| Formula | Symmetry | System | Method | Remark | ε(0) | lab value |
|---|---|---|---|---|---|---|
| Al4NP2As | P-4m2 | on the lattice of Ga4NP2As | GGA-PBEsol | doubtful | 13.4 | - |
| GaAl₂N₃ | Imm2, no. 44 | under an applied pressure of 20 GPa | r²SCAN | - | 7.8 | - |
| CuBSSe | I212121 | - | r²SCAN | - | 9.6 | - |
| KAgF2 | P63/mmc | -3% biaxial strain in the (11-20) plane | GGA-PBEsol | - | 8.5 | - |
| RbPN₂ | Fd-3m, no. 227 | - | GGA-PBEsol | - | 13.4 | - |
| K₂YSbTe₄ | P2/m, no. 10 | - | GGA-PBEsol | - | 22.5 | - |
| CsKPdCl₄ | Pmmm, no. 47 | - | r²SCAN | - | 4.7 | - |
| SrTiO3 | P21/m | -3% uniaxial strain along [001] | GGA-PBEsol | - | 10.7 | unstrained SrTiO3 (cubic, Pm-3m): static permittivity 300 |
| Ca₂NI | P6₃/mmc, no. 194 | biaxially strained by +2% in the (10-10) plane | r²SCAN | - | 14.7 | - |
| Sc₃In₂Al₂N₇ | R-3m, no. 166 | - | GGA-PBEsol | doubtful | 37.0 | - |
| SrSnWO₆ | P312, no. 149 | - | GGA-PBEsol | - | 16.6 | - |
| Ba₂BiTaO₆ | C2/m, no. 12 | [001] axis strained uniaxially by +1% | r²SCAN | - | 119.6 | - |
| Na₂CaPbCl₆ | R3, no. 146 | - | GGA-PBEsol | - | 8.5 | - |
| Rb₂AcLaSe₄ | P2/m, no. 10 | using the K₂AcLaSe₄ cell parameters | r²SCAN | - | 10.6 | - |
| ScNaF₄ | P4/mmm, no. 123 | - | GGA-PBEsol | - | 13.9 | - |
| MgBe2ZnSe4 | P-42m | - | GGA-PBEsol | - | 8.7 | - |
| MgGeP2O8 | C2/m | +1% uniaxial strain along [001] | r²SCAN | - | 8.7 | - |
| KAcTe₂ | P6₃/mmc, no. 194 | - | r²SCAN | - | 11.1 | - |
| germanium(IV) nitride | P31c, no. 159 | +3.6% (11-20) biaxial strain, out-of-plane dimension fixed | GGA-PBEsol | - | 10.5 | Ge3N4 (phase not stated): static permittivity 6.5 (film) |
| zinc-blende gallium(III) nitride | - | +2.4% (110) biaxial strain, out-of-plane dimension fixed | r²SCAN | - | 10.8 | unstrained GaN (zincblende, F-43m): static permittivity 9.3 |
| BaAsPN₄ | Cc, no. 9 | - | GGA-PBEsol | - | 11.5 | - |
| CsKS | R-3m, no. 166 | - | GGA-PBEsol | - | 6.8 | - |
| MgZnS₂ | P-4m2, no. 115 | biaxially strained by -1% in the (001) plane | GGA-PBEsol | - | 7.8 | - |
| hafnium dioxide | P4₂/nmc, no. 137 | - | r²SCAN | doubtful: two programs disagree under PBEsol | 120.5 | HfO2 (phase not stated): static permittivity 25 (298 K) |